- β-ZrF4(100), top Zr atom (originally bonded to 6 F) carrying 1 en (en = ethylenediamine), 1.54 nm² cell: r2SCAN+rVV10 Bader charge on Zr 2.82 e, combined Bader charge of the ligands 0.29 e, outward shift of the Zr atom 0.10 angstrom, minimum Zr-surface bond length 2.12 angstrom, Nb(Zr–surface), remaining 5